Formula  Symmetry  Case  Method  Remark  Result
12.5 cat% Y-doped polar orthorhombic HfO2 (Pca21) with charge-compensating vacancies on 3.12% of the oxygen sites and dopants sequentially filling neighboring cation layers perpendicular to the c axis  -  tetragonal-phase-mediated homogeneous ferroelectric switching, Hf28Y4O62 supercell, zero external stress  DFT-PBEsol  the same calculation in r2SCAN+rVV10 missed its lab check; a more distorted form of the stress-free polar phase is lower; real films switch at far lower fields  intrinsic coercive field from max. dE/dP along the path, forward switching 10.2 MV/cm; homogeneous-switching coercive field from the path's steepest slope, backward 6.4 MV/cm
wurtzite GaN  P6_3mc, No. 186  substitutional Ca impurity at the Ga site paired with a substitutional S impurity at the N site, charge 0, atom: Ga with 3 N at 1.91 to 1.93 Å and 1 S at 2.23 Å, 2.2 Å from the defect  HSE06 ΔSCF on r²SCAN geometries  such values missed their lab check, which had only other elements  ΔBE(Ga 2p) vs. defect-free bulk 0.38 eV
single magnesium atom in place of Si in the top plane of the Si/Ti-terminated C54 TiSi2 (131) surface  -  cell edges a₀ < b₀ < c₀, Mg sits off the site in the optimized structure  rev-vdW-DF2  -  height of Mg relative to the top atomic plane of the clean surface 0.80 Å; off-site relaxation distance of magnesium 0.82 Å; nearest Mg–Si separation 2.73 Å; nearest Mg–Ti separation 2.83 Å; Bader charge of the magnesium atom 0.89 e; maximum host-atom displacement 0.09 Å
HfSiO4  I41/amd  F on O's site next to Ti on Hf's site, charge +1, atom: Hf with 7 O at 2.04 to 2.33 Å and 1 F at 2.22 Å, 2.2 Å from the defect  r²SCAN ΔSCF  such values missed their lab check, which had only other elements; the frozen core may make Hf's shifts 10 to 20% too large  ΔBE(Hf 4f) vs. defect-free bulk 0.54 eV; Hf 4f BE shift due to initial-state effects, relative to the perfect lattice 0.55 eV; final-state relaxation contribution to the Hf 4f BE shift from the perfect-lattice value -0.01 eV
zinc-blende Si0.5Ge0.5  F-43m, No. 216  Si monovacancy paired with H in an interstitial position, ordered alloy, total magnetic moment 2 μB for q = -1 and 1 μB for q = -2  DFT-r2SCAN  the spin is unsure; such energies were too low in their lab check  vertical absorption energy for exciting an electron from the defect at charge -2 to the conduction band 0.24 eV; Eem for hole capture at q = -2 (vertical, if radiative) 0.53 eV; vertical optical transition energy for hole ionization at q = -1 0.75 eV
amorphous In-Ga-Zn oxide (In:Ga:Zn = 2:1:3)  -  O atom (bonded to 2 In and 2 Zn; 2.18 Å from the defect) at interstitial H (charge -1; as a hydroxyl; nearest metals Zn at 2.5 Å, In at 2.5 Å, Zn at 2.5 Å, Zn at 2.6 Å and In at 2.7 Å)  LAK on r²SCAN geometries  such values missed their lab check; a learned potential made the glass; it may ionize in a larger cell; metals trap two of the electrons, and in HSE06 such forms are almost never as stable as charge +1  ¹⁷O quadrupolar coupling constant C_Q 1.49 MHz
α-cristobalite SiO2(101) at a hydroxyl coverage of 4.9 nm⁻² (one OH per silanol Si)  -  reaction O-H* + GeCl4 + H2O → O-GeCl3* + HCl + H2O (first ligand exchange), lateral cell size 1.63 nm²  transition-state theory on HSE06-D3(BJ)//r²SCAN+rVV10 with a CCSD(T) cluster correction  r2SCAN+rVV10 missed its lab check on barriers; a higher saddle may lie on the way; a lower path may exist; the products lie above the transition state  log10 k for the surface reaction of the adsorbed reactant (k in s⁻¹, 100 °C) 0.1; log10 k for the surface reaction of the adsorbed reactant (k in s⁻¹, 200 °C) 2.5; log10 k for the surface reaction of the adsorbed reactant (k in s⁻¹, 300 °C) 4.0; log10 k for the surface reaction of the adsorbed reactant (k in s⁻¹, 400 °C) 5.1
Si-rich hydrogenated amorphous silicon nitride (a-SiN:H, 13 at.% H, Si52N56H16 supercell)  -  one He atom, most stable site in a single supercell, center 2.74 Å from the nearest unperturbed host atom, shortest guest–host distance d(He–H) = 2.75 Å  r²SCAN on r²SCAN+rVV10 geometries  not checked against measurements; the glass is a bond-switching model  gas insertion energy E_ins (w.r.t. the free gas, negative for binding) 0.01 eV